A periodically ordered alloy containing 1 Au_W per 16 W lattice sites in W [Im-3m] (neutral W15Au cell of symmetry Pm-3m, in tension along [100], other stresses relaxed) was studied in r2SCAN meta-GGA (remark: not checked against measurements; the functionals may not fail in the same way; earlier instabilities weren't tested), where its theoretical tensile strength, taken at the first true-stress peak equals 22.7 GPa, its engineering strain at the peak of the tensile stress–strain curve equals 16.3 % and its change in ideal tensile strength relative to the pure host equals -29.7 %.
An ordered alloy with Si on 1 of 16 Cu sites in Cu [Fm-3m] (neutral Cu15Si cell of symmetry Im-3m, in tension along [110], other stresses relaxed) was studied in r2SCAN meta-GGA (remark: not checked against measurements; earlier instabilities weren't tested), where its theoretical tensile strength, taken at the first true-stress peak equals 5.05 GPa, its engineering strain at the peak of the tensile stress–strain curve equals 6.9 % and its change in ideal tensile strength relative to the pure host equals -7.0 %.
Within DFT (PBEsol), an ordered alloy with Au on 1 of 16 Mo sites in Mo [Im-3m] (neutral Mo15Au cell of symmetry Pm-3m, in tension along [100], other stresses relaxed) (remark: not checked against measurements; earlier instabilities weren't tested) is found to have a theoretical tensile strength, taken at the first true-stress peak of 20.3 GPa, an engineering strain at the peak of the tensile stress–strain curve of 11.2 % and a change in ideal tensile strength relative to the pure host of -32.5 %.
IrAl3 [P63/mmc] (Na3As-type structure, in tension along [10-10], other stresses relaxed) was studied in r2SCAN meta-GGA (remark: this method missed its lab check), where its theoretical tensile strength, taken at the first true-stress peak equals 12.4 GPa and its normalised ideal strength σ_id/E equals 0.095.
Within RPBE, Ga substituting for Al at the Σ9 (221)[1-10] symmetric tilt grain boundary in fcc Al (one Ga atom per 0.48 nm² of boundary, pulled along its normal at 0 K with the lateral lattice held, 80-site bicrystal 5.6 Å across at its narrowest with boundaries 14 Å apart) (remark: not checked against measurements; usually a few % past an instability) is found to have a highest normal stress reached in ideal tensile deformation of 7.7 GPa.